HSE06 (partly with r2SCAN force constants) + T-matrix gives gallium vacancies in GaInZnO4 in R3m (ordered model, charge -3) (remark: not checked against measurements; the defect's scattering is probably a little low; a charged defect's resonance can depend on the cell's size; the real, disordered material conducts heat much less well; a lower structure may have been missed; this charge state may not be the stable one) a minimum resonant phonon-scattering frequency, sharp or broad, from the phase shifts δ(ω) of 2.3 THz. RPBE//rev-vdW-DF2 predicts that the reaction Ta(NH2)(Cp)* → TaCp(NH)* + H* on N-terminated ε-TaN(10-11) (remark: the barrier may be too low, as DFT didn't follow the whole path) has an Ea from the adsorbed reactant of 0.47 eV.